Compound & Symmetry & Functional & Result \\
\hline
tetragonal BaNiSr3 & #107 & r²SCAN+rVV10 & electric field gradient (EFG) Vzz at barium nuclei -0.38 ×10²¹ V/m²; electric field gradient asymmetry η at the barium nucleus 0.00; Ba quadrupolar coupling magnitude 2.20 MHz; highest-frequency Ba NQR line 1.10 MHz; electric field gradient (EFG) Vzz at nickel nuclei 2.20 ×10²¹ V/m²; electric field gradient asymmetry η at the nickel nucleus 0.00 \\
tetragonal Ca4ISbTe2 & #139 & r²SCAN+rVV10 & electric field gradient (EFG) Vzz at antimony nuclei -7.49 ×10²¹ V/m²; electric field gradient asymmetry η at the antimony nucleus 0.00; Sb quadrupolar coupling magnitude 98.4 MHz; highest-frequency Sb NQR line 29.5 MHz; electric field gradient (EFG) Vzz at tellurium nuclei 1.94 ×10²¹ V/m²; electric field gradient asymmetry η at the tellurium nucleus 0.00 \\